{"formula": "hexagonal Mg3PdAl3Si2", "sg": "P-62m", "xc": "r²SCAN", "K_0 [GPa]": 89}
{"formula": "Y4GaAsSe2", "sg": "P2/m", "xc": "r²SCAN", "ε_2^inter(0.5 eV)": 22, "ε_2^inter(0.75 eV)": 26, "ε_2^inter(1 eV)": 19, "ε_2^inter(1.25 eV)": 14, "ε_2^inter(1.5 eV)": 11, "ε_2^inter(2 eV)": 8.2}
{"formula": "tetragonal ZrPdAl5", "sg": "P4/mmm", "xc": "r²SCAN", "R(450 nm) [%]": 48, "R(550 nm) [%]": 50, "R(633 nm) [%]": 52, "R(650 nm) [%]": 52}
{"formula": "orthorhombic FrCuUSe3", "sg": "Cmcm", "xc": "r2SCAN+rVV10", "theoretical E_g [eV]": 0.4}
{"formula": "monoclinic La6As2TeS3", "sg": "C2/m", "xc": "r2SCAN+rVV10", "ε_2^inter(3 eV)": 5.0, "ε_2^inter(5 eV)": 7.0}
{"formula": "CaTa4O11", "sg": "P6322", "xc": "r²SCAN", "electron DOS mass m_de [m_e]": 13, "N_c at 300 K [per cm³]": 1.2e+21, "energy offset of the second conduction band from the first [eV]": 0.00, "effective mass of holes [m_e]": 3.2, "valence-band density-of-states effective mass [m_e]": 3.7, "effective density of states for holes at T = 300 K [per cm³]": 1.8e+20}
{"formula": "tetragonal LaScCu2As4", "sg": "P4mm", "xc": "r²SCAN", "barycentre of the filled part of the Cu 3d band referenced to the Fermi energy [eV]": -3.03, "4s orbital population per As atom (occupied states)": 1.6, "barycentre of the filled part of the As 4s band referenced to the Fermi energy [eV]": -10.95, "4p orbital population per As atom (occupied states)": 3.7, "barycentre of the filled part of the As 4p band referenced to the Fermi energy [eV]": -3.22}
{"formula": "orthorhombic AgGa4Se7", "sg": "Pmn21", "xc": "r2SCAN+rVV10", "enthalpy of formation [eV/atom]": -0.5}